First-principles data

Ba₂SnTiO₆ (Amm2, No. 38) was studied in HSEsol, where its calculated largest Eg near the Fermi energy equals 3.838 eV and its calculated gap between the highest occupied and lowest unoccupied levels equals 3.838 eV.

Within HSE06@PBE, MgCd₂SeTe₂ (P3m1, No. 156) is found to have a calculated largest Eg near the Fermi energy of 1.487 eV and a calculated gap between the highest occupied and lowest unoccupied levels of 1.487 eV.